Calculated properties

According to ωB97M-V/SMD//B3LYP-D4 with 12 explicit outer waters, [Mg(C10H12N2O8)(H2O)]2- in aqueous media (pentagonal bipyramidal, singlet, ligand bound by 2 amine N and 4 carboxyl O; ligand, in any protonation state: ethylenediaminetetraacetate) has a total intrinsic atomic orbital charge on the outer waters of -0.53 e.
According to ωB97M-V/SMD//B3LYP-D4 with 12 explicit outer waters, the monocation [MgBr(H2O)5]⁺ in water solution (octahedral, S = 0) has a total intrinsic atomic orbital charge on the outer waters of 0.35 e.